[GGA-PBEsol] orthorhombic ordered GaP0.5As0.5 (Pmn2_1), biaxially strained by +2% in the (001) plane: largest As–ligand distance in the first coordination shell = 2.467 Å, lattice strain Δd/d0 of the (001) planes = -1.845 %
[PBE+D3(BJ)] monoclinic Sb2AsPF (C2/m), biaxially strained by +2% in the (001) plane: largest As–ligand distance in the first coordination shell = 2.732 Å, lattice strain Δd/d0 of the (001) planes = -1.452 %
[GGA-PBEsol] monoclinic AlIn5As6 (Cm), uniaxial strain ∥ [010]: -1%: largest As–ligand distance in the first coordination shell = 2.642 Å, mean strain normal to the load axis = 0.303 %
[GGA-PBEsol] orthorhombic ordered GaAs0.8Sb0.2 (Imm2): largest As–ligand distance in the first coordination shell = 2.473 Å
[r²SCAN] monoclinic ordered Ga0.25Al0.75Sb0.5As0.5 (Pm), uniaxial strain ∥ [010]: +2%: largest As–ligand distance in the first coordination shell = 2.529 Å, mean strain normal to the load axis = -0.458 %
[GGA-PBEsol] monoclinic In2AlAs3 (Cc), biaxially strained by +2% in the (010) plane: largest As–ligand distance in the first coordination shell = 2.682 Å, lattice strain Δd/d0 of the (010) planes = -1.263 %
[GGA-PBEsol] orthorhombic ordered In0.5Ga0.5As0.5Sb0.5 (Pmm2), biaxially strained by +1.5% in the (001) plane: largest As–ligand distance in the first coordination shell = 2.658 Å, lattice strain Δd/d0 of the (001) planes = -1.541 %
[r²SCAN] monoclinic GaAl2BAs4 (Cm), uniaxial strain ∥ [100]: +0.8%: largest As–ligand distance in the first coordination shell = 2.503 Å, mean strain normal to the load axis = -0.190 %